Simulation summary

crystal & symmetry & theory & remark & ΔH$_{f}$ [eV per atom] \\
\hline
SrCaAuBi & #216 & N12 & - & -0.7 \\
Cu3Sc2InO6 & C2/m & DFT-PBEsol & doubtful: it relaxed to a cell whose proportions differ from the given one's by over 8% & -2.0 \\
MgAuZn$_{2}$ & #139 & hybrid DFT (HSE06) & - & -0.3 \\
CdBe$_{3}$Se$_{3}$Te & #160 & DFT-PBEsol & - & -0.6 \\
HfSi$_{4}$C$_{5}$ & #156 & RPA@r²SCAN & - & -0.2 \\
Na4SSe & R-3m & PET-OMAD-S (machine-learned potential) & - & -1.1 \\
Rb$_{2}$AuBr & #166 & SevenNet-0+D3(BJ) (machine-learned potential) & doubtful: it relaxed to a cell whose proportions differ from the given one's by over 8% & -1.1 \\
Mo2PtCo & Pmm2 & DFT-PBEsol & - & -0.2 \\
Ca$_{2}$C$_{4}$N$_{4}$Se$_{3}$S & #1 & MACE-MPA-0+D3(BJ) (machine-learned potential) & - & -0.4 \\
BaSr3Te4 & Cmmm & DFT (r2SCAN) & - & -2.1 \\
Cr$_{3}$N$_{2}$ & #166 & MS0 & - & -0.3 \\
PbSnSe2 & P4/mmm & RPA@r²SCAN & - & -0.5 \\
Hf$_{3}$Zr$_{3}$C & #1 & DFT-PBEsol & - & -0.2 \\
MgYZn$_{2}$Pb & #119 & DFT (LDA) & - & -0.3 \\
CsPdCl3 & C2/m & rSCAN & doubtful: it includes the strain energy of another functional's geometry & -1.3 \\
Ca$_{3}$CuAl$_{3}$Si$_{2}$ & #189 & DFT-PBEsol & - & -0.4 \\